Crystal & Space group & Case & Functional & Remark & Result \\
\hline
SiO2 & P3121 & α-quartz structure, in compression along [0001], other stresses relaxed & r2SCAN & past the first instability in r2SCAN & lowest phonon frequency at 14% compressive strain (small-supercell wavevectors, translational modes excluded, negative if imaginary) -1.33 THz; lowest phonon frequency at 16% compressive strain (small-supercell wavevectors, translational modes excluded, negative if imaginary) -1.76 THz \\
anatase TiO2 co-doped with 1 La substituting for Ti and 1 interstitial H per 8 formula units & - & lowest in energy of the arrangements tried, relaxed to σij = 0, P1 space group, ideal anatase frame with a ≤ b, one domain, fixed-strain response at 0 K & r²SCAN+rVV10 with PBEsol's Born charges and ε∞ & this method missed its lab check; the cell is polar, so this may be a frozen ferroelectric's response & mean static relative permittivity 37.7; static εr (E ∥ a) 52.7; εb(0) 33.4; static relative permittivity along the c axis 27.1 \\
Cu vacancy on Al-terminated C2/m CuAl(110) & - & ideal surface cut, minimum-energy termination, setting with β = 125° & r2SCAN & this method missed its lab check on pure metals' adatoms; its lowest form is Al vacancy plus Al on Cu's site; a lower path may exist; a lower form of the defect may exist; may depend on the cell's size; this ideal face wouldn't be stable in equilibrium; the path runs obliquely to this direction & migration energy along [1-10] 1.35 eV; transition state energy ETS along [1-10] with the unreconstructed defect as the energy zero 0.60 eV; migration barrier perpendicular to [1-10] 1.35 eV; energy of the saddle point for diffusion perpendicular to [1-10] with respect to the unreconstructed defect 0.60 eV \\
a free-standing (0001) film of 6 cation layers cut from wurtzite (P63mc) AlN & - & 2×2 cell, with 4 × (OH⁻ added on the positive face and H⁺ added on the negative face) per 33 Å² cell & LDA on r²SCAN+rVV10 geometries & not checked against measurements; unsure, as the film's gap is nearly or fully closed in r2SCAN+rVV10; includes the effect of the field from its faces' net charge & slab energy in excess of the bulk crystal and free H2O at 0 K, divided by the total area of both surfaces -0.478 J/m2; excess energy over bulk wurtzite (space group P63mc) and isolated H2O at 0 K -82.9 meV per cation; formation energy per pair of surface charges from the clean film and H2O (negative when energetically favoured) -4.356 eV \\